According to EAM (force field), MoTa$_3$W$_2$ (P2/m, monoclinic) has a lowest optical phonon frequency at Γ (imaginary shown as negative) of 79.32 cm^-1.

At the HSE06 level, the (110) surface of B2 PtSc (Pm-3m, cubic) (t$_{film}$ = 9.2 Å) shows a work function φ of 3.68 eV.

According to r2SCAN+D3(BJ), the neutral point defect Nb$_{\mathrm{i}}$ in C$_3$Nb$_2$Y$_2$ (P-1, triclinic) (35-atom host supercell, chemical potentials taken from the elemental phases) has a ΔE$_f$ of 4.79 eV.

At the MACE-MPA-0 (machine-learned potential) level, Fe2Sc4Si3Ge (Cm) shows a bulk modulus K of 105 GPa.

At the WC level, the point defect In$_{\mathrm{Al}}$ in Ag$_2$AlTe$_4$Zn (I-4, tetragonal) (1 of 4 replaced) (remark: doubtful: it includes the strain energy of another functional's geometry) shows a substitution energy E$_{sub}$ of 0.33 eV.

According to HSE06, the (010) surface of Cd$_2$K$_2$O$_4$Sr (C2/m, monoclinic) (t$_{film}$ = 3.7 Å) has a theoretical band-gap energy of 2.63 eV.

At the PBEsol level, the neutral point defect V$_{\mathrm{Mg}}$ (12-fold site) in Mg$_8$SrZn$_4$ (C2/m, monoclinic) (26-atom host supercell, chemical potentials taken from the elemental phases) shows a ΔE$_f$ of 1.04 eV.

According to PBEsol+D3(BJ), the (110) surface of antifluorite dimagnesium carbide (t$_{film}$ = 11.5 Å) has an ionization energy of 4.02 eV.

At the DD-RSH-CAM level, the neutral point defect V$_{\mathrm{Ta}}$ (next to 1 Ni and 3 Ru) in NiRuSi$_2$Ta$_2$ (R3m, rhombohedral) (24-site supercell) (remark: doubtful) shows a theoretical largest energy gap near the Fermi level of 0.532 eV.

According to LDA, Cl substituting for S in Y6ZnTe3S2 (C2/m) (1 in 6) (remark: doubtful: it includes the strain energy of another functional's geometry) has a substitution energy E$_{sub}$ of 1.35 eV.

According to LDA, CdGeNa$_2$O$_4$ (I-4, tetragonal) (remark: doubtful: it includes the strain energy of another functional's geometry) has a formation energy from the elements of -1.82 eV atom⁻¹.

At the HSE06 level, the (100) surface of RuNbO4 (P-421m) (9.6 Å film) shows an ionization energy of 6.77 eV.